With SG4, we obtain for IrPt<sub>2</sub>CoAl<sub>4</sub> [Cmmm] a V/N of 13.4 Å³/atom.